- NbAs (niobium arsenide) [I41md], (100) slab, 3.5 Å film: DFT-PBE surface energy 1.7 J/m²
- Hg2PI [R3m]: PBE+D3(BJ) volume 32 Å³ per atom
- clinocervantite (antimony tetroxide), germanium replacing antimony (4-fold site), 1 in 12: r2SCAN+D3(BJ)-ATM (remark: doubtful: it includes the strain energy of another functional's geometry) substitution energy 1.2 eV
- ZrN (zirconium nitride) [P63/mmc], (10-10) slab, 11.0 Å film: DFT (r2SCAN) (remark: doubtful: it includes the strain energy of another functional's geometry) surface energy 1.7 J/m²
- β-Ga2Se3 [Cc], (010) surface, 5.8 Å film: DFT-PBE computed band gap 1.4 eV [measured: bulk Ga2Se3 (β, Cc): band gap 2.04 eV (77 K, indirect, electroabsorption)]
- Pb4SnTe5 [R-3m], (11-20) surface, 9.1 Å film: DFT (r2SCAN) surface energy 0.3 J/m²
- ordered MgSn0.75Si0.25N2 [P3m1]: DFT-PBE (remark: doubtful) shear modulus (Hill average) 60.18 GPa, Young's modulus (Hill average) 154.9 GPa, elastic constant C11 215.7 GPa, elastic constant C12 95.93 GPa, elastic constant C13 66.08 GPa, elastic constant C33 205.4 GPa
- CoNi2(0001) slab [P-3m1], 6.0 Å film: DFT (r2SCAN) net moment 1.1 μB per atom
- A15 Ti3Au: LAK density of states within about 0.4 eV of the Fermi level 0.976 states/eV per atom
- HfTaNbC3 [Imm2]: PET-MAD-S 1.6 (machine-learned potential) (remark: without LO-TO splitting) top optical phonon 619 cm⁻¹
- ordered W0.5Mo0.5S1.5Se0.5 [P3m1], rhenium replacing molybdenum, 1 in 4: DFT (r2SCAN) (remark: doubtful: it includes the strain energy of another functional's geometry) substitution energy 2.0 eV
- PbSnO2 [P4/nmm], sheet, 1 layer: HSE06@PBE computed band gap 3.4 eV
- ordered PdSe1.5S0.5 [Pc], arsenic replacing selenium (site 2 of 3), 16.7% As: rev-vdW-DF2 density of states within about 0.4 eV of the Fermi level 0.527 states/eV per atom
- Nb6AlSb [Pm-3], Pb substituting for Al, 25% Pb: DFT-PBEsol lattice constant a 5.214 Å, mean distance from the doped site to its 12 nearest neighbours 2.985 Å, change in volume per atom 1.250 %
- Al2AsSb [R3m]: revTPSS hole mass (harmonic mean over directions) 0.229 m_e
- NbSiC2 [R3m], neutral carbon vacancy defect (next to 3 Nb and 1 Si), 28-atom cell, from the pure elements: DFT-PBEsol defect formation energy 0.6 eV